compound  space group  theory  mean atomic volume [Å³/atom]
Br2H2Hf2SeTe  Pm  SevenNet-l3i5+D3(BJ) (machine-learned potential)  18.9
CaCu2Ga  R-3m  r2SCAN+D4  18.6